DFT results

| Compound | Symmetry | System | Method | Result |
|---|---|---|---|---|
| HgBiO2 | P4mm, tetragonal | at 2 gigapascals | revPBE | density of electronic states g(E) within roughly 0.2 eV on either side of the Fermi level 0.978 states/eV per atom; Fermi velocity averaged over the Fermi surface 1.652 10⁵ m/s |
| CaZn3O4 | I-42m, tetragonal | - | MACE-MPA-0 (machine-learned potential) | average volume per atom 13.6 A^3/atom |
| rhombohedral perovskite BiAlO3 | - | ε_biax = -2.25% in the (0001) plane | PET-OMAD-S+D3(BJ) (machine-learned potential) | energy relative to the unstrained structure 15.13 meV atom⁻¹; mean in-plane stress σ∥ (positive = tensile) -10.31 GPa |
| InCoO3 | Pm-3m, cubic | - | r2SCAN meta-GGA | magnetic moment 0.00 μB/atom |